DFT-PBEsol predicts that AlInO3 in R3c (+1.6% biaxial strain in the (0001) plane) has an electron band mass of 0.27 mₑ.
DFT (LDA) predicts that Hf2Ti3CN4 in C2/m, monoclinic (+1% biaxial strain in the (100) plane) has a calculated band-gap energy of 0.00 eV.
MACE-MPA-0 (machine-learned potential) gives HfTi3Al2C2 in P3m1 an enthalpy of formation of -0.71 eV atom⁻¹.
DFT-PBEsol predicts that Ti2WVO8 in Cmmm, orthorhombic (remark: not the ground state) has an average DOS within approximately ±0.4 eV of the Fermi level of 0.492 states/eV per atom, a spin polarization near EF of 40.97 % and a largest atomic spin magnetic moment of 1.363 Bohr magnetons.
DFT-PBEsol gives BaS2 in C2/c, monoclinic (+1% biaxial strain in the (001) plane) a strain energy Es of 0.849 meV per atom and a mean biaxial stress (tension positive) of 0.529 GPa.
DFT-r2SCAN predicts that AgCuSn in I4/mmm, tetragonal has an enthalpy of formation of 0.10 eV atom⁻¹.
DFT-r2SCAN gives Sc3AlO6 in R-3, rhombohedral an electron band mass of 2.50 mₑ.
DFT-PBE predicts that BaTiNi2Sb2 in R3m, rhombohedral has a calculated band-gap energy of 0.00 eV.
DFT-PBE predicts that C15 TaV2 in Fd-3m has an average DOS within approximately ±0.2 eV of the Fermi level of 1.363 states/eV per atom.
PET-OMat-S (machine-learned potential) predicts that In3AlN3Sb in Pm, monoclinic has a VRH shear modulus G of 35.38 GPa, a VRH-averaged elastic modulus E of 92.18 GPa, a polycrystalline Poisson's ratio ν (Hill average) of 0.303, a longitudinal sound speed in the polycrystalline material of 4.480 km/s, an isotropic aggregate VS of 2.383 km/s and a Debye characteristic temperature from elastic data of 303.4 K.
AM05 gives tetrataenite (FeNi) (+2% biaxial strain in the (001) plane) a calculated band-gap energy of 0.00 eV.
DFT-PBEsol gives Nb3WO8 in C2/m, monoclinic (-0.75% uniaxial strain along [010]) an atomic volume of 11.4 Å^3/atom.
DFT-PBEsol predicts that WSi4C5 in R3m, rhombohedral has an average DOS within approximately ±0.2 eV of the Fermi level of 0.174 states/eV per atom.
r²SCAN+D3(BJ) predicts that SnCl4 in P2/c, monoclinic has an average of the 6 shortest interatomic distances from the Sn site of 2.475 angstrom.
DFT-PBEsol gives WTaFe2 in Fm-3m an enthalpy of formation of 0.00 eV atom⁻¹.
DFT-PBE predicts that WMnO4 in Cmmm has a lowest zone-center optical phonon frequency (negative if imaginary) of 101.6 cm-1.
DFT-r2SCAN gives Mn6O7F5 in Cm, monoclinic a largest atomic spin magnetic moment of 3.810 Bohr magnetons.
PBE+U gives HoEuReB2 in Pnma, orthorhombic a lattice constant a of 7.015 angstrom, a b of 5.329 angstrom and a lattice constant c of 10.42 angstrom.
GFN1-xTB (tight binding) gives WTi2SnS8 in C2/m, monoclinic an average DOS within approximately ±0.4 eV of the Fermi level of 0.589 states/eV per atom, a VRH shear modulus G of 22.65 GPa and a VRH-averaged elastic modulus E of 54.91 GPa.
DFT-PBEsol gives MgSiNSb in P3m1 (+1% uniaxial strain along [0001]) (remark: without LO-TO splitting) a top zone-centre optical mode of 852 cm-1.
r²SCAN+SOC predicts that BaCaTi2O6 in Fm-3m (-0.75% biaxial strain in the (111) plane) has an atomic volume of 12.0 Å^3/atom.
DFT-PBEsol predicts that AuAg2Sn in Pmm2, orthorhombic (-1.6% biaxial strain in the (010) plane) has an average DOS within approximately ±0.2 eV of the Fermi level of 0.287 states/eV per atom, a strain energy Es of 4.235 meV per atom and a mean biaxial stress (tension positive) of -2.304 GPa.
DFT-PBEsol gives BaSrTi2O6 in P4/mmm, tetragonal (remark: doubtful: it includes the strain energy of another functional's geometry) an enthalpy of formation of -3.20 eV atom⁻¹.
HSE06@PBE predicts that a two-dimensional (2D) nanosheet of Ga4Te2SeS (-2.4% biaxial strain in its plane) has a calculated lowest direct band-gap energy E_dir of 2.187 eV.